First-principles data

1. SiO₂(101) (α-cristobalite, 4.9 single silanols/nm²), band of the bend of OH bonded to Si (mixed with the bend of OH bonded to Ge; the higher in wavenumber of 2 such; one mode per cell) at the reacting site before the step Ge-O-H* + HfCl4 → Ge-O-HfCl3* + HCl (earlier: GeCl4 binds at O-H and loses Cl as HCl, then H2O replaces the grafted group's Cl with OH, releasing HCl (three times)), 1.6 nm² cell: rev-vdW-DF2 (remark: not checked against measurements) IR intensity per cell from the dynamic dipole normal to the surface 15 km/mol
2. amorphous Si3N4 with 4.3 NH2 and 4.3 NH per nm², band of the symmetric N-H stretch of hydrogen-bonded NH2 bonded to Si (one mode per cell) at the reacting site after the step N-H* + SiMe3(NMe2) → N-SiMe3* + HNMe2, 1.2 nm² cell: r2SCAN+rVV10 (remark: not checked against measurements; one small patch, and a learned potential made the glass; the product may have lower forms) IR intensity per cell from the dynamic dipole normal to the surface 1.0 km/mol
3. otherwise hydrogen-terminated Si(110) surface, band of the antisymmetric deformation of GeH3 bonded to Ge (4 modes per cell) at the reacting site after the step Ge2H6(g) → GeH3* + GeH3* (at two bonded surface atoms (bare Ge and bare Ge)), 1.3 nm² cell: GGA-PBEsol (remark: not checked against measurements; the product may have lower forms; rough, from few k-points) sum of the two in-plane components of the infrared intensity per cell 280 km/mol